{"formula": "thermal ALD of Rh on Rh(111) from Rh(MeCp)(chd), then CH3CH2I, then H2", "case": "doses: 10 Pa for 2 s then 100 Pa for 10 s then 100 Pa for 10 s, with 5 s purges, chd: 1,3-cyclohexadiene", "xc": "a mean-field microkinetic model on rev-vdW-DF2 (worse than guessing on published processes)", "remark": "this model missed its lab check; the model has no sink for the precursor's carbon, so any that stays limits growth; no sign that the precursor is stable; the precursor may go on decomposing, so the real window may end far lower; the film may be impure; by-products leave only because the model's crowding weakens their binding", "maximum deposition temperature within the ALD window, scanned from 50 to 400 °C [°C]": 400}
{"formula": "thermal ALD of Ru on Ru(0001) from RuCp2, then O2, then NH3", "case": "doses: 10 Pa for 2 s then 100 Pa for 10 s then 100 Pa for 10 s, with 5 s purges", "xc": "a mean-field microkinetic model on rev-vdW-DF2 (worse than guessing on published processes)", "remark": "this model missed its lab check; the model has no sink for the precursor's carbon, so any that stays limits growth; no sign that the precursor is stable; rests on which adsorbates are assumed to crowd each other; the precursor may go on decomposing, so the real window may end far lower; the film may be impure; the window has gaps", "maximum deposition temperature within the ALD window, scanned from 50 to 400 °C [°C]": 400}